First-principles data

Crystal, Space group, System, Method, Remark, Result
monoclinic HfO2, P21/c, "Ta substituting for Hf, 25% Ta", DFT (PBE), -, net spin magnetization integrated over the cell 0.957 Bohr magnetons
WN2, Fd-3m, "O incorporated on the N sublattice (O_N), 1 out of 16", DFT (PBEsol), doubtful, net spin magnetization integrated over the cell 0.011 Bohr magnetons; largest on-site spin moment 0.001 Bohr magnetons
ZnCr2O4, I4_1/amd, "N incorporated on the O sublattice (N_O), 1 out of 16", r2SCAN meta-GGA, -, net spin magnetization integrated over the cell 1 Bohr magnetons; largest on-site spin moment 2.406 Bohr magnetons
CsAlO2, I41/amd, "Hg substituting for Al, under -1% of biaxial strain in the (001) plane, 1 in 8", DFT-LDA, -, net spin magnetization integrated over the cell 1 Bohr magnetons; largest on-site spin moment 0.119 Bohr magnetons
n = 2 Ruddlesden–Popper Sr3Ti2O7, -, "La incorporated on the Sr sublattice (La_Sr) (12-fold site), 1 out of 12", DFT (PBEsol), "doubtful: the moment doesn't fit the electron count, so bands are partly filled on this k-mesh", net spin magnetization integrated over the cell 0.540 Bohr magnetons; largest on-site spin moment 0.044 Bohr magnetons
ordered Mg3Sb0.5As1.5, Cm, "neutral Mg vacancy (V_Mg) (site 1 of 6), cell size N_atoms = 30", HSE06 hybrid DFT, doubtful, net spin magnetization integrated over the cell 0.000 Bohr magnetons
GaBN2, P3m1, "Pb incorporated on the Ga sublattice (Pb_Ga) (site 1 of 3), 1 out of 12", r2SCAN meta-GGA, -, net spin magnetization integrated over the cell 1 Bohr magnetons; largest on-site spin moment 0.310 Bohr magnetons
GeSi9, R3m, "Al substituting for Si (site 4 of 9), 1 in 36", HSEsol, doubtful, net spin magnetization integrated over the cell 0.000 Bohr magnetons; largest on-site spin moment 0.000 Bohr magnetons
Ta2O5, Pmmn, "N incorporated on the O sublattice (N_O) (site 2 of 3), doped with 10% nitrogen", r2SCAN+rVV10, -, net spin magnetization integrated over the cell 1 Bohr magnetons; largest on-site spin moment 0.662 Bohr magnetons
ordered InSe0.5S0.5, P3m1, "Cd incorporated on the In sublattice (Cd_In) (site 3 of 4), 1 out of 16", PBE+D3(BJ), "doubtful: the moment doesn't fit the electron count, so bands are partly filled on this k-mesh", net spin magnetization integrated over the cell 0.555 Bohr magnetons; largest on-site spin moment 0.030 Bohr magnetons
ordered MoS1.5Te0.5, P3m1, "neutral S vacancy (V_S) (site 3 of 3), cell size N_atoms = 24", rev-vdW-DF2, doubtful, net spin magnetization integrated over the cell 0.117 Bohr magnetons; largest on-site spin moment 0.035 Bohr magnetons
chalcopyrite MgSnAs2, -, "Sb incorporated on the Mg sublattice (Sb_Mg), 1 out of 8", PBE0, doubtful, net spin magnetization integrated over the cell 1 Bohr magnetons
ordered In0.5Al0.5N, P3m1, "neutral N self-interstitial (N_i), cell size N_atoms = 36", DFT-LDA, -, net spin magnetization integrated over the cell 1.013 Bohr magnetons; largest on-site spin moment 0.582 Bohr magnetons
hexagonal α-Al2S3, -, "As incorporated on the S sublattice (As_S) (site 2 of 3), 1 out of 18", DFT (PBE), -, net spin magnetization integrated over the cell 1 Bohr magnetons; largest on-site spin moment 0.273 Bohr magnetons
ordered GaTe0.5Se0.5, P3m1, "neutral Ga vacancy (V_Ga) (site 1 of 8), cell size N_atoms = 48", r2SCAN+D3(BJ), "doubtful: the moment doesn't fit the electron count, so bands are partly filled on this k-mesh", net spin magnetization integrated over the cell 0.555 Bohr magnetons; largest on-site spin moment 0.039 Bohr magnetons
alpha-Pb3V2O8, C2, "Al substituting for Pb (8-fold site), 1 in 6", DFT (PBE), -, net spin magnetization integrated over the cell 1 Bohr magnetons; largest on-site spin moment 0.380 Bohr magnetons
wakefieldite (YVO4), -, "Ti incorporated on the vanadium sublattice (Ti_V), 1 out of 6", DFT (PBEsol), -, net spin magnetization integrated over the cell 1 Bohr magnetons; largest on-site spin moment 0.104 Bohr magnetons
Ca2Mg4AsBi3, P3m1, "In incorporated on the Mg sublattice (In_Mg) (site 3 of 4), doped with 8.33% indium", DFT-LDA, doubtful, net spin magnetization integrated over the cell 0.318 Bohr magnetons; largest on-site spin moment 0.035 Bohr magnetons
InAlAsP, P3m1, "neutral P self-interstitial (P_i), cell size N_atoms = 36", DFT (PBE), doubtful, net spin magnetization integrated over the cell 0.499 Bohr magnetons; largest on-site spin moment 0.095 Bohr magnetons
ZnSiO3, Cm, "neutral Si vacancy (V_Si) (5-fold site), cell size N_atoms = 30", DFT (PBEsol), -, net spin magnetization integrated over the cell 4 Bohr magnetons; largest on-site spin moment 0.505 Bohr magnetons
ScTeCl, -, "Si substituting for Sc in a sheet, under +1% of biaxial strain in its plane, 25% Si", DFT (PBE), "doubtful: the moment doesn't fit the electron count, so bands are partly filled on this k-mesh", net spin magnetization integrated over the cell 0.875 Bohr magnetons; largest on-site spin moment 0.193 Bohr magnetons
WMoS2Se2, P-6m2, "Fe incorporated on the Mo sublattice (Fe_Mo), 1 out of 4", DFT (PBE), -, net spin magnetization integrated over the cell 2.063 Bohr magnetons; largest on-site spin moment 2.024 Bohr magnetons
MnO, R-3m, "N incorporated on the O sublattice (N_O), 1 out of 14", LAK, doubtful, net spin magnetization integrated over the cell 0.030 Bohr magnetons; largest on-site spin moment 4.462 Bohr magnetons
ordered Si0.5Ge0.5O2, Cmmm, "neutral Ge vacancy (V_Ge), biaxial ε_∥ = -2.25% on (001) ≡ {001}_tet, 24 atoms/cell", PBEsol+D3(BJ), "doubtful: the moment doesn't fit the electron count, so bands are partly filled on this k-mesh", net spin magnetization integrated over the cell 3.244 Bohr magnetons; largest on-site spin moment 0.416 Bohr magnetons